compound  case  functional  remark  result
dissociation of adsorbed AlCl2 into adsorbed AlCl and Cl on the Al/Ru-terminated RuAl(110) surface  -  harmonic transition-state theory on rev-vdW-DF2  this method missed its lab check on barriers  log10 of the forward rate constant in s⁻¹ (200 °C) 11.2; log10 of the forward rate constant in s⁻¹ (300 °C) 11.4; log10 of the forward rate constant in s⁻¹ (400 °C) 11.6; log10 of the backward rate constant in s⁻¹ (300 °C, per site at unit coverages) 10.1
HCOOH(a) → HCO(a) + OH(a) on Mo(110) precovered with 2.7 × 10¹⁴ CH2CHCH2/cm²  A = 1.12 nm²  harmonic transition-state theory on r2SCAN+rVV10//rev-vdW-DF2  the same calculation in rev-vdW-DF2 missed its lab check on clean surfaces' barriers  log10 of the forward rate constant in s⁻¹ (200 °C) 10.5; log10 of the forward rate constant in s⁻¹ (300 °C) 11.0; log10 of the forward rate constant in s⁻¹ (400 °C) 11.4